{"formula": "4H-SiC", "sg": "P63mc", "case": "vanadium (V, which isn't a vacancy) on Si's site next to interstitial H, 4H polytype, charge -1, spin 1/2, on the hexagonal site of Si, about Cs symmetry, nucleus: V with 1 H at 1.66 Å and 4 C at 1.97 to 2.07 Å, part of the defect and with the most spin", "xc": "DFT-HSE06", "remark": "transition-metal guests' couplings missed their lab check; a mean over unlike nuclei or directions; the orbital term is left out, and may be large", "⁵¹V HFC tensor eigenvalue with the smallest absolute value [MHz]": 16.0, "principal ⁵¹V hyperfine coupling constant of intermediate magnitude [MHz]": 25.0, "largest-magnitude principal value of the ⁵¹V hyperfine tensor [MHz]": -255, "core spin-polarization contribution to A_iso(⁵¹V) [MHz]": -250}
{"formula": "rutile GeO₂", "case": "vanadium substitutional on Ge, charge 0, spin 1/2, about D2h symmetry, nucleus: V with 6 O at 1.91 to 1.92 Å, part of the defect and with the most spin", "xc": "DFT-HSE06", "remark": "transition-metal guests' couplings missed their lab check; the orbital term is left out, and may be large", "⁵¹V HFC tensor eigenvalue with the smallest absolute value [MHz]": -23.1, "principal ⁵¹V hyperfine coupling constant of intermediate magnitude [MHz]": 29.8, "largest-magnitude principal value of the ⁵¹V hyperfine tensor [MHz]": -323, "core spin-polarization contribution to A_iso(⁵¹V) [MHz]": -257}